MgO3Zn2 (space group R3), +2.4% biaxial strain in the (0001) plane, other dimensions held by MACE-MPA-0 (machine-learned potential) => strain energy 12.16 meV/atom, mean in-plane stress σ∥ (positive = tensile) 6.145 GPa
MgTe (magnesium telluride) (space group Fm-3m), +0.5% biaxial strain in the (001) plane by PET-OMAD-S+D3(BJ) (machine-learned potential) => strain energy 0.485 meV/atom, mean in-plane stress σ∥ (positive = tensile) 0.620 GPa
Cu (space group Fm-3m), +1.6% uniaxial strain along [110] by GFN1-xTB (tight binding) => strain energy 0.317 meV/atom, σ (uniaxial, tension positive) 0.519 GPa
Al2NbNi (space group I-4m2), -1.5% biaxial strain in the (001) plane by MACE-MPA-0 (machine-learned potential) => strain energy 5.688 meV/atom, mean in-plane stress σ∥ (positive = tensile) -4.221 GPa